DFT results

DFT (PBEsol) run on HfZr5N6 (C2/m), F substituting for N (next to 2 Hf and 4 Zr), 16.7% F finished: density of states N(E) averaged over approximately EF ± 0.4 eV = 0.373 states/eV per atom
SCAN run on TiN (P63/mmc), neutral C interstitial, 36-atom cell finished: density of states N(E) averaged over approximately EF ± 0.4 eV = 0.330 states/eV per atom
DFT (PBEsol) run on V3Co (Pm-3n), Ni substituting for Co, 1 in 8 finished: density of states N(E) averaged over approximately EF ± 0.4 eV = 1.001 states/eV per atom
r2SCAN+rVV10 run on 1T-platinum diselenide, Br_{Se} defect, under -1.5% of biaxial strain in the (0001) plane, 1 in 18 finished: density of states N(E) averaged over approximately EF ± 0.4 eV = 0.263 states/eV per atom